r²SCAN gives YFeGe₃ [Cmmm, #65] a largest sphere-integrated spin magnetic moment of 1.66 μB.

r²SCAN predicts that Sr₃Al₄ [Immm, #71] has a reflectance (λ = 450 nm) of 44 %, a reflectance (λ = 550 nm) of 43 %, a reflectance (λ = 633 nm) of 52 % and a reflectance (λ = 650 nm) of 54 %.

HSE predicts that Ca₂RhRuO₆ [P2₁/c, #14] has a calculated minimum direct band gap of 1.21 eV.

r²SCAN predicts that Mg₃In₃Sn [P6₃/m, #176] has an avg. Bader charge (Mg) of 1.17 e, an avg. Bader charge (In) of -0.95 e and an avg. Bader charge (Sn) of -0.63 e.